Calculated properties

Formula & Space group & Functional & Result \\
\hline
tetragonal Sr-Ca-Zn-Bi compound SrCaZn₂Bi₄ & I4mm, No. 107 & r2SCAN+rVV10 & average volume per atom 28.2 Å³ per atom \\
orthorhombic Ca-Fe-Ir compound Ca₂FeIr₂ & Immm, No. 71 & r2SCAN meta-GGA & Fermi-level density of states g(EF) in the presence of SOC 0.77 per eV per atom; spin-orbit-corrected cohesive energy E_coh 4.66 eV/atom \\